Crystal; Case; Theory; Remark; Quadrupole coupling C_Q of ⁷¹Ga [MHz]
a-InGaZnO4 (low density, 4.75 g/cc); Ga atom (bonded to 4 O at 1.83 to 1.89 Å), defect-free quenched configuration #4; HSE06 on r²SCAN geometries; "such values missed their lab check; a learned potential made the glass"; 15.6